DFT results

With transition-state theory on optB88-vdW//r2SCAN+rVV10, we obtain for the reaction Ti(NMe2)4 → Ti(NMe2)3* + NMe2* (with further changes of bonds; Ti(NMe2)4 = tetrakis(dimethylamido)titanium) on native copper oxide modeled as Cu₂O(100) with 5.6 bridging OH nm⁻² (1.43 nm² cell, gas at 10 Pa) (remark: r2SCAN+rVV10 missed its lab check on sticking probabilities; other bonds change too; the product can fall back, so it assumes a further step that takes 1 s; with estimated vibrations) a log10 of the site-normalised net rate (s⁻¹) at 150 °C, parallel reactions not considered of -0.1, a log10 of the site-normalised net rate (s⁻¹) at 250 °C, parallel reactions not considered of -0.9, a log10 of the site-normalised net rate (s⁻¹) at 350 °C, parallel reactions not considered of -1.5 and a log10 of the site-normalised net rate (s⁻¹) at 450 °C, parallel reactions not considered of -3.1.

With transition-state theory on rev-vdW-DF2//r2SCAN+rVV10, we obtain for the reaction HfCp(NMe2)3 → C11H22HfN3* + H* (by C-H scission; HfCp(NMe2)3 = (cyclopentadienyl)tris(dimethylamido)hafnium) at a full inhibitor layer of butanethiol (bound by BuSH → C4H9S* + ½ H2; 6.1 per nm²) on clean Cu(111) (1.48 nm² cell, gas at 10 Pa) (remark: not checked against measurements; a surface atom is drawn up, over an unknown barrier; from a constrained structure, not a true saddle; the final products' energy is unknown; with estimated vibrations) a log10 of the site-normalised net rate (s⁻¹) at 150 °C, parallel reactions not considered of -48.3, a log10 of the site-normalised net rate (s⁻¹) at 250 °C, parallel reactions not considered of -39.5 and a log10 of the site-normalised net rate (s⁻¹) at 350 °C, parallel reactions not considered of -33.6.

With transition-state theory on rev-vdW-DF2//r2SCAN+rVV10, we obtain for the reaction SiMe2(nBu)(NMe2) → SiMe2(nBu)* + NMe2* (SiMe2(nBu)(NMe2) = butyl(dimethylamino)dimethylsilane) on a-HfO₂ slab with 6.7 surface OH per nm² (1.19 nm² cell, gas at 10 Pa) (remark: this method missed its lab check on sticking probabilities; a lower path may exist; crowded by its periodic images; one patch of a glass that a learned potential made; the product can fall back, so it assumes a further step that takes 1 s; with estimated vibrations) a log10 of the site-normalised net rate (s⁻¹) at 150 °C, parallel reactions not considered of -24.4, a log10 of the site-normalised net rate (s⁻¹) at 250 °C, parallel reactions not considered of -23.1, a log10 of the site-normalised net rate (s⁻¹) at 350 °C, parallel reactions not considered of -22.2 and a log10 of the site-normalised net rate (s⁻¹) at 450 °C, parallel reactions not considered of -21.5.

Calculations on the reaction [C4H9S]* + Ru(EtCp)2 → EtCp* + [C4H9S]Ru(EtCp) (Ru(EtCp)2 = bis(ethylcyclopentadienyl)ruthenium) at a full inhibitor layer of butanethiol (bound by BuSH + OH* → C4H9S* + H2O; 2.7 per nm²), less one molecule per cell, on a-TiO₂ slab with 4.1 surface OH per nm² (1.46 nm² cell, gas at 10 Pa) with transition-state theory on rev-vdW-DF2//r2SCAN+rVV10 (remark: not checked against measurements; a higher saddle may lie on the way; from a constrained structure, not a true saddle; one patch of a glass that a learned potential made; the constraint may raise the top; the products lie above the transition state; with estimated vibrations) yield a log10 of the site-normalised net rate (s⁻¹) at 150 °C, parallel reactions not considered of -18.7, a log10 of the site-normalised net rate (s⁻¹) at 250 °C, parallel reactions not considered of -15.4 and a log10 of the site-normalised net rate (s⁻¹) at 350 °C, parallel reactions not considered of -13.2.

Calculations on the reaction [C2H3O2]* + Mo(PhEt)2 → [C2H3O2]Mo(PhEt)* + PhEt (Mo(PhEt)2 = bis(ethylbenzene)molybdenum) at a full inhibitor layer of acetic acid (bound by AcOH → C2H3O2* + ½ H2; 5.6 per nm²) on bare (100) face of TiN (1.78 nm² cell, gas at 10 Pa) with transition-state theory on r2SCAN+rVV10 (remark: not checked against measurements; a spectator ligand has slipped on or left its metal; an unconfirmed saddle; with estimated vibrations) yield a log10 of the site-normalised net rate (s⁻¹) at 150 °C, parallel reactions not considered of -37.5, a log10 of the site-normalised net rate (s⁻¹) at 250 °C, parallel reactions not considered of -30.7 and a log10 of the site-normalised net rate (s⁻¹) at 350 °C, parallel reactions not considered of -26.0.

Calculations on the reaction HfCp(NMe2)3 → C11H22HfN3* + H* (by C-H scission; HfCp(NMe2)3 = (cyclopentadienyl)tris(dimethylamido)hafnium) at a full inhibitor layer of 1,3-dimethylimidazol-2-ylidene (bound by IMe → C5H7N2* + ½ H2; 3.8 per nm²), less one molecule per cell, on clean Ru(0001) (1.57 nm² cell, gas at 10 Pa) with transition-state theory on r2SCAN+rVV10 (remark: not checked against measurements; a product has no bond to the surface, and might desorb; assumes that the H is carried off; with estimated vibrations) yield a log10 of the site-normalised net rate (s⁻¹) at 150 °C, parallel reactions not considered of -10.1, a log10 of the site-normalised net rate (s⁻¹) at 250 °C, parallel reactions not considered of -9.5 and a log10 of the site-normalised net rate (s⁻¹) at 350 °C, parallel reactions not considered of -9.1.

With transition-state theory on rev-vdW-DF2//r2SCAN+rVV10, we obtain for the reaction O-H* + MoCl5 → O-MoCl4* + HCl at a full inhibitor layer of phenol (bound by phenol + OH* → C6H5O* + H2O; 3.6 per nm²), less one molecule per cell, on a-Al₂O₃ slab with 7.2 surface OH per nm² (1.11 nm² cell, gas at 10 Pa) (remark: not checked against measurements; one patch of a glass that a learned potential made; the slab has a lower form; with estimated vibrations) a log10 of the site-normalised net rate (s⁻¹) at 250 °C, parallel reactions not considered of 1.5, a log10 of the site-normalised net rate (s⁻¹) at 400 °C, parallel reactions not considered of 1.1 and a log10 of the site-normalised net rate (s⁻¹) at 550 °C, parallel reactions not considered of 0.8.

With transition-state theory on r2SCAN+rVV10, we obtain for the reaction Ru(PhEt)(Et-chd) → Ru(PhEt)* + Et-chd (Ru(PhEt)(Et-chd) = (1-ethyl-1,4-cyclohexadiene)(ethylbenzene)ruthenium) on a-Ta₂O₅ slab with 4.7 surface OH per nm² (1.27 nm² cell, gas at 10 Pa) (remark: this method missed its lab check on sticking probabilities; a lower path may exist; a structure isn't fully relaxed; one patch of a glass that a learned potential made; the saddle may be that of another motion; the slab has a lower form; with estimated vibrations) a log10 of the site-normalised net rate (s⁻¹) at 150 °C, parallel reactions not considered of -20.3, a log10 of the site-normalised net rate (s⁻¹) at 250 °C, parallel reactions not considered of -15.6, a log10 of the site-normalised net rate (s⁻¹) at 350 °C, parallel reactions not considered of -13.5 and a log10 of the site-normalised net rate (s⁻¹) at 450 °C, parallel reactions not considered of -12.1.

Calculations on the reaction O-H* + Ru(dmpd)2 → O-Ru(dmpd)* + Hdmpd (Ru(dmpd)2 = bis(2,4-dimethylpentadienyl)ruthenium) at a full inhibitor layer of (dimethylamino)trimethylsilane (bound by SiMe3(NMe2) + H* → SiC3H9* + C2H7N; 2.8 per nm²) on a-SiO₂ slab with 4.1 surface OH per nm² (1.45 nm² cell, gas at 10 Pa) with transition-state theory on r2SCAN+rVV10 (remark: not checked against measurements; from a constrained structure, not a true saddle; one patch of a glass that a learned potential made; the final products' energy is unknown; the slab has a lower form; with estimated vibrations) yield a log10 of the site-normalised net rate (s⁻¹) at 150 °C, parallel reactions not considered of -33.6, a log10 of the site-normalised net rate (s⁻¹) at 250 °C, parallel reactions not considered of -27.5 and a log10 of the site-normalised net rate (s⁻¹) at 350 °C, parallel reactions not considered of -23.3.

Calculations on the reaction Ru(tmm)(CO)3 → Ru(tmm)(CO)2* + CO (Ru(tmm)(CO)3 = tricarbonyl(trimethylenemethane)ruthenium) at a full inhibitor layer of 3-hexyne (bound by hexyne + H* → C6H11*; 3.0 per nm²) on hydroxylated m-ZrO₂(1̄11), bridging OH coverage 4.5 nm⁻² (1.33 nm² cell, gas at 10 Pa) with transition-state theory on ωB97M-V//r2SCAN+rVV10 (remark: not checked against measurements; from a constrained structure, not a true saddle; the final products' energy is unknown; with estimated vibrations) yield a log10 of the site-normalised net rate (s⁻¹) at 150 °C, parallel reactions not considered of -46.2, a log10 of the site-normalised net rate (s⁻¹) at 250 °C, parallel reactions not considered of -37.5 and a log10 of the site-normalised net rate (s⁻¹) at 350 °C, parallel reactions not considered of -31.6.

With transition-state theory on HSE06-D3(BJ)//r2SCAN+rVV10, we obtain for the reaction O-H* + HfCp(OMe)3 → O-Hf(OMe)3* + CpH (HfCp(OMe)3 = (cyclopentadienyl)trimethoxohafnium) on w-CoO(0001) with a bridging OH density of 5.7 × 10¹⁴ cm⁻² (Co native oxide model) (1.40 nm² cell, gas at 10 Pa) (remark: r2SCAN+rVV10 missed its lab check on sticking probabilities; includes a rearrangement of the surface; other bonds change too; with estimated vibrations) a log10 of the site-normalised net rate (s⁻¹) at 150 °C, parallel reactions not considered of 4.1, a log10 of the site-normalised net rate (s⁻¹) at 250 °C, parallel reactions not considered of 4.1, a log10 of the site-normalised net rate (s⁻¹) at 350 °C, parallel reactions not considered of 4.1 and a log10 of the site-normalised net rate (s⁻¹) at 450 °C, parallel reactions not considered of 4.0.

With transition-state theory on HSE06-D3(BJ)//r2SCAN+rVV10, we obtain for the reaction N-H* + GeH4 → N-GeH3* + H2 on amorphous Si₃N₄ with 4.3 NH₂ and 4.3 NH per 100 Å² of surface (1.16 nm² cell, gas at 10 Pa) (remark: r2SCAN+rVV10 missed its lab check on sticking probabilities; its edge-sharing tetrahedra may be unusually reactive; one patch of a glass that a learned potential made; the slab has a lower form) a log10 of the site-normalised net rate (s⁻¹) at 150 °C, parallel reactions not considered of -16.7, a log10 of the site-normalised net rate (s⁻¹) at 250 °C, parallel reactions not considered of -13.4, a log10 of the site-normalised net rate (s⁻¹) at 350 °C, parallel reactions not considered of -11.1 and a log10 of the site-normalised net rate (s⁻¹) at 450 °C, parallel reactions not considered of -9.4.

With transition-state theory on HSE06-D3(BJ)//r2SCAN+rVV10, we obtain for the reaction Ge-H* + SiH2Cl2 → Ge-Cl* + SiH3Cl on germanium (100) surface, 2×1 dimer reconstruction, with one hydrogen atom on each dimer atom (1.28 nm² cell, gas at 10 Pa) (remark: r2SCAN+rVV10 missed its lab check on sticking probabilities) a log10 of the site-normalised net rate (s⁻¹) at 150 °C, parallel reactions not considered of -10.9, a log10 of the site-normalised net rate (s⁻¹) at 250 °C, parallel reactions not considered of -8.7, a log10 of the site-normalised net rate (s⁻¹) at 350 °C, parallel reactions not considered of -7.2 and a log10 of the site-normalised net rate (s⁻¹) at 450 °C, parallel reactions not considered of -6.0.

Calculations on the reaction [C2H5O]* + HfCp2Me2 → Me* + [C2H5O]Hf(C5H5)2Me (HfCp2Me2 = bis(cyclopentadienyl)dimethylhafnium) at a full inhibitor layer of ethanol (bound by EtOH → C2H5O* + ½ H2; 6.7 per nm²), less one molecule per cell, on clean W(110) (1.48 nm² cell, gas at 10 Pa) with transition-state theory on optB88-vdW//r2SCAN+rVV10 (remark: not checked against measurements; a higher saddle may lie on the way; an inhibitor lifts off the surface, over an unknown barrier; from a constrained structure, not a true saddle; includes a rearrangement of the surface; the reference layer relaxed to a lower form; the separated products may be too high; the top may be a constrained point on the way into the layer; with estimated vibrations) yield a log10 of the site-normalised net rate (s⁻¹) at 150 °C, parallel reactions not considered of -21.8, a log10 of the site-normalised net rate (s⁻¹) at 250 °C, parallel reactions not considered of -18.4 and a log10 of the site-normalised net rate (s⁻¹) at 350 °C, parallel reactions not considered of -16.1.

Calculations on the reaction [C6H5N]H* + HfCl4 → [C6H5N]HfCl3* + HCl at a full inhibitor layer of aniline (bound by aniline → C6H6N* + H*; 2.7 per nm²) on clean NiSi(010) (Pnma setting, b the shortest axis) (1.13 nm² cell, gas at 10 Pa) with transition-state theory on optB88-vdW//r2SCAN+rVV10 (remark: not checked against measurements; from a constrained structure, not a true saddle; other bonds change too; the slab has a lower form; with estimated vibrations) yield a log10 of the site-normalised net rate (s⁻¹) at 150 °C, parallel reactions not considered of -11.4, a log10 of the site-normalised net rate (s⁻¹) at 250 °C, parallel reactions not considered of -9.3 and a log10 of the site-normalised net rate (s⁻¹) at 350 °C, parallel reactions not considered of -8.0.

Calculations on the reaction MoOCl4 → MoOCl3* + Cl* at a full inhibitor layer of acetylacetone (enol) (bound by Hacac → C5H7O2* + ½ H2; 3.3 per nm²) on clean Mo(110) (1.54 nm² cell, gas at 10 Pa) with transition-state theory on r2SCAN+rVV10 (remark: not checked against measurements; a product has no bond to the surface, and might desorb; an unconfirmed saddle; each molecule is taken to wait as the bound ion; the adsorbed precursor is ionized, so this holds only at about one per cell; the product can fall back, so it assumes a further step that takes 1 s; with estimated vibrations) yield a log10 of the site-normalised net rate (s⁻¹) at 250 °C, parallel reactions not considered of -4.5, a log10 of the site-normalised net rate (s⁻¹) at 400 °C, parallel reactions not considered of -3.8 and a log10 of the site-normalised net rate (s⁻¹) at 550 °C, parallel reactions not considered of -3.8.

Calculations on the reaction O-H* + HfCl4 → O-HfCl3* + HCl at a full inhibitor layer of (dimethylamino)trimethylsilane (bound by SiMe3(NMe2) + H* → SiC3H9* + C2H7N; 2.7 per nm²) on amorphous WO₃ with 4.1 OH/nm² (model of the native oxide on W) (1.46 nm² cell, gas at 10 Pa) with transition-state theory on rev-vdW-DF2//r2SCAN+rVV10 (remark: not checked against measurements; from a constrained structure, not a true saddle; one patch of a glass that a learned potential made; the true top may be higher; with estimated vibrations) yield a log10 of the site-normalised net rate (s⁻¹) at 150 °C, parallel reactions not considered of -19.1, a log10 of the site-normalised net rate (s⁻¹) at 250 °C, parallel reactions not considered of -15.6 and a log10 of the site-normalised net rate (s⁻¹) at 350 °C, parallel reactions not considered of -13.2.

With transition-state theory on r2SCAN+rVV10, we obtain for the reaction O-H* + RuO4 → O-RuO3(OH)* on amorphous Si₂N₂O surface terminated with 1.7 NH₂, 3.4 OH and 3.4 NH groups per nm² (1.18 nm² cell, gas at 10 Pa) (remark: this method missed its lab check on sticking probabilities; an electron probably moves on adsorption; its edge-sharing tetrahedra may be unusually reactive; one patch of a glass that a learned potential made; the product can fall back, so it assumes a further step that takes 1 s; the slab has a lower form) a log10 of the site-normalised net rate (s⁻¹) at 150 °C, parallel reactions not considered of -15.2, a log10 of the site-normalised net rate (s⁻¹) at 250 °C, parallel reactions not considered of -14.8, a log10 of the site-normalised net rate (s⁻¹) at 350 °C, parallel reactions not considered of -14.5 and a log10 of the site-normalised net rate (s⁻¹) at 450 °C, parallel reactions not considered of -14.3.

With transition-state theory on rev-vdW-DF2//r2SCAN+rVV10, we obtain for the reaction Mo(NtBu)2(NMe2)2 → Mo(NtBu)2(NMe2)* + NMe2* (Mo(NtBu)2(NMe2)2 = bis(tert-butylimido)bis(dimethylamido)molybdenum) on amorphous MoO3 with 4.1 OH per nm² (a model of molybdenum's native oxide) (1.46 nm² cell, gas at 10 Pa) (remark: this method missed its lab check on sticking probabilities; an electron probably moves on adsorption; from a constrained structure, not a true saddle; one patch of a glass that a learned potential made; the adsorbed molecule is an ion; the product can fall back, so it assumes a further step that takes 1 s; with estimated vibrations) a log10 of the site-normalised net rate (s⁻¹) at 150 °C, parallel reactions not considered of -1.5, a log10 of the site-normalised net rate (s⁻¹) at 250 °C, parallel reactions not considered of -5.0, a log10 of the site-normalised net rate (s⁻¹) at 350 °C, parallel reactions not considered of -7.3 and a log10 of the site-normalised net rate (s⁻¹) at 450 °C, parallel reactions not considered of -9.0.